## CaV1.25Sc0.75O4 (space group P21/c), random alloy
r2SCAN+U results
formation energy: -3.16 eV/atom

## NaCdVO4(110) (space group #63), O termination above V, Na and 2 O, from the bulk band edges
HSE06 hybrid DFT results
E_vac − E_VBM: 7.90 eV

## Ge2TeSe (space group #6), N(Te) center
HSE06 hybrid DFT results
E(-/0) - E_VBM: 0.00 eV
E_CBM - E(-/0): 0.20 eV

## Zn3BeTe4 (space group #121), V(Zn) center, site 2a at 0 0 0, in the growth that favours it most
r2SCAN+rVV10 with HSE06 band edges results
defect formation energy at mid-gap: -0.15 eV

## KCuS (space group #62), Cu(i) center
r2SCAN+rVV10 with HSE06 band edges results
number of unpaired electrons (q = +1): 0.00
number of unpaired electrons (q = 0): 1
number of unpaired electrons (q = -1): 0.00

## θ-TaN (space group #187), dilute limit of Ru doping
r2SCAN meta-GGA results
remark: it replaces Ta; with a chemical potential of -1.59 eV for the replaced atom
solution energy relative to the elemental solute: 2.36 eV

## 3R-CuAlO2, H(i) center
DD-RSH-CAM results
E(0/+) - E_VBM: 0.78 eV
E_CBM - E(0/+): 3.56 eV
E(-/0) - E_VBM: 3.19 eV
E_CBM - E(-/0): 1.14 eV

## Fe2Se3S (space group Pm), (100) surface, ending in S over Fe
r2SCAN meta-GGA results
work function φ: 5.51 eV

## Ca2Ge (space group Pnma), neutral Ge vacancy, Ge-rich
r2SCAN meta-GGA results
unrelaxed E_form: 3.46 eV
variation of the total magnetic moment: 1.9 μB

## La3In4Ge(110) (space group #140), half a plane of In termination above La2In4
r2SCAN meta-GGA results
work function φ: 4.06 eV

## Re2O7 (space group P212121)
r2SCAN+rVV10 results
theoretical bandgap in the monolayer limit: 3.13 eV
theoretical minimum direct band gap of the monolayer: 3.14 eV
theoretical Eg (monolayer, with SOC): 3.07 eV

## SmCuS2 (space group P21/c), (102) surface, ending in Cu over Sm
r2SCAN meta-GGA results
surface energy: 0.52 J m⁻²